Computed values

* *CH3CNHC → *CH3CNC + *H over Ru(0001): optB88-vdW//rev-vdW-DF2 (remark: the same calculation in rev-vdW-DF2 missed its lab check) ETS − EIS, with the adsorbed reactant as initial state 1.19 eV
* amorphous SiO2 with 4.1 OH per nm², O atom (in a molecule with no bond to the surface; bonded to C and Si; accepting an H bond from O; one of 2 alike) of intact adsorbed SiPh(OMe)3, coverage 0.69 per nm²: HSE06 ΔSCF on r²SCAN+rVV10 geometries (remark: not checked against measurements; one small patch, and a learned potential made the glass; the surface is metastable, as it has a lower form) core-level O 1s binding-energy shift (relative to O bonded to C and Si in gaseous SiPh(OMe)3) 0.47 eV
* amorphous 1:3:2 indium-gallium-zinc oxide, Ga atom (bonded to 4 O; 3.67 Å from the defect) at interstitial H (charge +1; as a hydroxyl; nearest metals Zn at 2.4 Å, Ga at 2.4 Å, In at 2.7 Å, Zn at 3.1 Å and In at 3.1 Å): LAK on r²SCAN geometries (remark: such values missed their lab check; a learned potential made the glass) nuclear quadrupole coupling constant C_Q of ⁷¹Ga 9.8 MHz
* Cu_2 on clean RuAl(110), no reaction with the surface: DFT-PBEsol (remark: the same calculation in r2SCAN+rVV10 missed its lab check) energy of the heaped or upright form less the flat-lying form 2.04 eV
* gaseous ClCN, name: cyanogen chloride: ωB97M-V//ωB97X-D3(BJ) (remark: not checked against measurements; unsure, as CCSD(T) disagrees) vertical photodetachment energy of the anion 3.98 eV
* gas-phase reaction MoO2F2 → MoO2F + F: CCSD(T)//PBE0-D3(BJ) bond strength as the dissociation enthalpy at T = 298 K 537.7 kJ/mol
* Lu3Cu4Si4 [Immm, #71], r2SCAN-relaxed structure, a < b < c: r²SCAN+SOC ballistic conductance per unit area across the (111) plane 0.315 ×10¹⁵ S/m²
* bare Mo(110), HfCl4 adsorbed on a full inhibitor layer of pyridine (bound by pyridine → C5H4N* + ½ H2; 4.6 per nm²), 1.54 nm² cell, gas at 10 Pa: transition-state theory on optB88-vdW//r²SCAN+rVV10 (remark: not checked against measurements; with estimated vibrations) log₁₀ of the equilibrium fractional surface coverage of the undissociated molecule at 250 °C, reactions excluded -9.4
* substrate-free ZrO2 film with a thickness of 8 cation layers, cut parallel to the (110) plane of the polar Pca21 crystal, top and bottom surfaces each with 1 adsorbed H2O per 37 Å² cell, polar direction c: r²SCAN+rVV10 (remark: not checked against measurements) mean bond distance from surface O to its 3 nearest-neighbor cations 2.11 Å, average q_Bader of surface O bound to 3 cations -1.31 e, mean surface M–(μ_1-OH) distance 2.01 Å, average Bader charge of surface OH bonded to 1 cation -0.69 e, ⟨dM–OH⟩ for surface μ_2-OH 2.21 Å, average net charge from Bader analysis of surface OH attached to 2 metal centers -0.71 e
* cleavage of the In–O bond by HBr in water for the In(OH)2(H2O)-OIn(OH)2(H2O) cluster model of In2O3, pathway with the new ligand coordinating to the metal first, 3 additional explicit waters, preformed etchant complex at 1 mol/L: r²SCAN-D4/SMD//B3LYP-D4 (remark: this method missed its lab check; a structure keeps a stray imaginary mode; the metal has fewer neighbors than in many solids, so may react far more easily than its film; the metal may hold too few waters; ωB97M-V's barriers on metals are below measured ones; forms with a further bridge, which can be much lower, were left out) maximum Gibbs energy rise from the reactants or any minimum to a later transition state at 25 °C 29.5 kJ/mol, common logarithm of the transition-state theory (TST) rate per bond per second with 1 molar pre-associated etchant at 25 °C 7.6
* bare m-HfO2(-111) with adsorbed SiH3(NiPr2), not dissociated, surface concentration 0.76E14 cm-2: HSE06-D3//r²SCAN+rVV10 (remark: not checked against measurements; at best metastable, as a reacted form is lower in r2SCAN+rVV10) adsorption energy, defined as E(adsorbate/surface) − E(surface) − E(free adsorbate) -1.55 eV
* amorphous 1:3:6 indium-gallium-zinc oxide, O atom (neighbours Ga at 1.88 Å (which has 5 O), Zn at 2.00 Å (4 O), In at 2.11 Å (5 O); 2.81 Å from the defect) at interstitial H (charge -1; as H on metal; nearest metals Zn at 1.7 Å, In at 1.9 Å, Zn at 2.8 Å, Zn at 2.9 Å and Zn at 3.2 Å): DFT (r2SCAN) (remark: not checked against measurements; a learned potential made the glass; usually not the lowest form at this charge; without the cell's charged background, about 0.2 eV higher per unit of positive charge; with the core hole its sign may differ) O 1s binding energy shift in the initial-state approximation, relative to the O mean in the pristine film -0.61 eV, defect-induced initial-state shift in the O 1s binding energy of the same atom -0.37 eV
* zinc-blende boron monophosphide [F-43m, #216], boron-site silicon (Si_B), Δμi = 0 for all elements, relative to the elemental phases: r²SCAN with HSE06 band edges (remark: not checked against measurements) formation energy with the Fermi level at midgap 2.02 eV, defect charge state q (EF at midgap) 1 e
* isolated neutral Tc–Pd diatomic system, collision treated classically, repulsive wall only, lowest state found, as a function of relative translational energy: scalar-relativistic ωB97M-V (remark: not checked against measurements) momentum-transfer cross section at 100 eV 4.59 Å², momentum-transfer cross section at 300 eV 3.05 Å², momentum-transfer cross section at 1000 eV 1.80 Å², momentum-transfer cross section at 3000 eV 0.981 Å²
* [ScCl2(H2O)5]+ (solvent: water), spin singlet, pentagonal-bipyramidal coordination: ωB97M-V/SMD//B3LYP-D4 with no outer waters smallest WBI between Sc and a bonded Cl atom 0.64, max Wiberg BO for Sc–Cl bonds 0.79, lowest Sc–OH2 Wiberg bond index 0.27, largest Wiberg index between scandium and any aqua ligand 0.34
* amorphous 1:1:2 indium-gallium-zinc oxide, O atom (bonded to 2 In and 2 Zn; 3.41 Å from the defect) at an O vacancy (charge 0; the missing O was bonded to 2 In and 2 Zn; nearest metals Zn at 1.7 Å, In at 2.0 Å, In at 2.1 Å, Zn at 2.4 Å and In at 3.2 Å): HSE06 on r²SCAN geometries (remark: such values missed their lab check; a learned potential made the glass) nuclear quadrupole coupling constant C_Q of ¹⁷O -3.61 MHz
* InCl3 adsorbed on the clean α-Al2O3(0001) surface, not dissociated, surface concentration 0.73E14 cm-2: ωB97M-V//r²SCAN+rVV10 (remark: not checked against measurements; counts from the monomer, though the vapour can be largely dimers) adsorption energy, defined as E(adsorbate/surface) − E(surface) − E(free adsorbate) -4.90 eV
* gas-phase ion-pair formation e⁻ + NbO(OMe)2 → Nb(OMe)2⁺ + O⁻ + e⁻: ωB97M-V//ωB97X-D3(BJ) (remark: not checked against measurements; unsure, as CCSD(T) disagrees) reaction threshold energy from thermochemistry at 0 K 12.24 eV
* parallel bilayer of SnSe2 on HfSe2 midway between AbC AbC and AbC BcA stacking, stacking written from the bottom layer up, anion sites capitalized, lattice mismatch fully accommodated by strain: rev-vdW-DF2 (remark: not checked against measurements) Δφ (electrostatic potential in vacuum, above minus below) -51.0 mV
* rocksalt-structured Al0.75Sc0.25N with substitutional La at a cation fraction of 8.33%, no applied stress, one SQS realization with cell contents Al32Sc12La4N48: r²SCAN+rVV10 (remark: this method missed its lab check) energy relative to the wurtzite phase 281.4 meV per formula unit
* pristine InP(110), reaction Al(CH3)3(g) → Al(CH3)2* + CH3* (dissociative adsorption; Al(CH3)2 goes to the P atom and CH3 to the In atom) at two bonded surface atoms (bare In and bare P), periodic cell with a 1.47 nm² cross section: transition-state theory on r²SCAN+rVV10 (remark: this method missed its lab check on barriers) log_10 k(400 °C) for barrier crossing by the adsorbed reactant (k in s⁻¹) 10.0, log_10 k(550 °C) for barrier crossing by the adsorbed reactant (k in s⁻¹) 10.6, log_10 k(700 °C) for barrier crossing by the adsorbed reactant (k in s⁻¹) 11.1
* RuO2 adsorbed on Ru/Si-terminated CsCl-type RuSi(110): detailed balance with unit sticking on optB88-vdW//rev-vdW-DF2 (remark: the same calculation in rev-vdW-DF2 missed its lab check on binding energies; the surface itself rearranges) log10 of the desorption rate constant in s⁻¹ at 200 °C -38.3, log10 of the desorption rate constant in s⁻¹ at 300 °C -28.5, log10 of the desorption rate constant in s⁻¹ at 400 °C -21.6
* reaction CO* → C* + O* on Ni-terminated δ-Ni2Si(100) (axes b < a < c): r²SCAN+rVV10//rev-vdW-DF2 (remark: not checked against measurements) reaction energy with each species adsorbed separately 1.13 eV
* InGaZnO4 (amorphous, initially clean) + 5.2 H(ads) per nm², lateral cell area of 1.16 nm²: HSE06//r²SCAN+rVV10 (remark: a rebuilt layer, which a real surface needn't reach; one patch of a glass that a learned potential made) highest occupied state of the slab's upper half relative to the vacuum level -5.68 eV, conduction band minimum of the slab's upper half relative to vacuum -3.99 eV
* W(100) with one W atom 3.1 Å below the surface replaced by Sn: BEEF-vdW on rescaled rev-vdW-DF2 geometries (remark: the same calculation in rev-vdW-DF2 missed its lab check on pure metals) Sn-for-W substitution energy vs. α-Sn(s) and W(s) 1.80 eV, energy change on moving the impurity to this site from an equivalent site 4.6 Å below the surface -0.44 eV
* NiSi2 [Fm-3m], free-standing 0.62 nm thick (111) film, 6 atomic layers, both faces Si-terminated and cut 0.78 Å above the next Ni layer, with 8 F atoms/nm² adsorbed in an ordered layer on the top face: DFT (r2SCAN) N(EF) per atom of the conductor 0.441 states/(eV atom)
* gas-phase dissociation SbH2(NEtMe)⁺ → SbH(NEtMe)⁺ + H: ωB97M-V//ωB97X-D3(BJ) (remark: not checked against measurements; the ion is at best metastable) fragmentation energy at 0 K 1.83 eV
* a-GaZnO (Ga:Zn = 1:2), O atom (bonded to 2 Ga and 2 Zn; to 2 Ga and 1 Zn without the defect; 2.92 Å from the defect) at an O vacancy (charge +2; the missing O was bonded to 1 Ga and 2 Zn; nearest metals Zn at 2.1 Å, Ga at 2.5 Å, Zn at 2.5 Å, Ga at 2.6 Å and Ga at 3.7 Å): LAK on r²SCAN geometries (remark: such values missed their lab check; a learned potential made the glass) nuclear quadrupole coupling constant C_Q of ¹⁷O -3.74 MHz
* gaseous Ag(CNMe), name: (methyl isocyanide)silver: binary-encounter-Bethe (BEB) theory on Hartree-Fock orbitals with an ωB97M-V threshold (remark: not checked against measurements; Hartree-Fock's electronic state may differ from DFT's) peak total electron-impact ionisation cross-section 11.5 Å², electron energy at the ionization cross section maximum 74 eV
* tantalum monocarbide (TaC) [Fm-3m, #225], randomly distributed Ta vacancies, c = 5.8/100 per lattice site, or 12% relative to Ta sites only: LDA on PBEsol geometries (remark: some light atoms bonded to each other) Fermi-level DOS per atom 0.27 states/(eV atom)
* the gas-phase dissociative ionization e⁻ + AlMeF2 → AlF2⁺ + CH3 + 2 e⁻: CCSD(T)//ωB97X-D3(BJ) (remark: not checked against measurements) reaction threshold energy from thermochemistry at 0 K 12.26 eV
* gas-phase dissociative ionization e⁻ + SiMe3I → SiMe2I⁺ + CH3 + 2 e⁻: B2GP-PLYP-D3(BJ)//ωB97X-D3(BJ) (remark: not checked against measurements) reaction threshold energy from thermochemistry at 0 K 10.36 eV